First-principles data

Within rev-vdW-DF2, the reaction Ru(EtCp)2* → Ru(EtCp)* + (EtCp)* on Ru(0001) precovered with 0.6 (EtCp) per nm² (1.59 nm² surface supercell) (remark: this method missed its lab check on clean surfaces' barriers; any barrier to entering the layer is left out; DFT didn't follow the whole path) is found to have a transition-state energy relative to the gas-phase reactant of 0.09 eV.
Within rev-vdW-DF2, the reaction O2* → 2 O* on Ir(111) precovered with 1.2 (MeCp) per nm² (1.61 nm² surface supercell) (remark: this method missed its lab check on clean surfaces' barriers; any barrier to entering the layer is left out) is found to have a transition-state energy relative to the gas-phase reactant of -1.65 eV.
the decomposition of SiH2I2* into SiH2I* and I* over Si/Ti-terminated TiSi2(131) in the C54 phase (lattice constants ordered a < b < c) was studied in rev-vdW-DF2 (remark: this method missed its lab check; it probably has a faster way to split), where its transition-state energy relative to the gas-phase reactant equals -2.20 eV.
the reaction C2H2* → 2 CH* on Rh(111) precovered with 4.0 I per nm² (1.01 nm² cell) was studied in RPBE//rev-vdW-DF2 (remark: any barrier to entering the layer is left out; only an estimate, as no saddle converged), where its transition-state energy relative to the gas-phase reactant equals -0.81 eV.
N2H4(a) → NH2NH(a) + H(a) on the Mo(110) surface with a preadsorbed fluorine density of 7.1 atoms/nm² (1.12 nm² surface supercell) was studied in r2SCAN+rVV10//rev-vdW-DF2 (remark: the same calculation in rev-vdW-DF2 missed its lab check on clean surfaces' barriers; the layer rearranges into a higher form than its reference, and a lower one may exist; any barrier to entering the layer is left out), where its transition-state energy relative to the gas-phase reactant equals -1.16 eV.
the reaction Cu(acac)2* → Cu(CH3C(O)CHC(CH2)O)(acac)* + H* on Al-terminated θ-CuAl2(001) precovered with 2.7 CH3CH(CH2)CH3 per nm² (1.83 nm² cell, acac: acetylacetonate) was studied in r2SCAN+rVV10//rev-vdW-DF2 (remark: the same calculation in rev-vdW-DF2 missed its lab check on clean surfaces' barriers; the surface itself rearranges; the search may have missed a lower arrangement of the layer), where its transition-state energy relative to the gas-phase reactant equals -3.22 eV.
the dissociation of adsorbed WOBr4 into adsorbed WBr4 and O on W(110) was studied in RPBE//rev-vdW-DF2 (remark: only an estimate, as no saddle converged; a reactant or product has no intact minimum), where its transition-state energy relative to the gas-phase reactant equals -2.87 eV.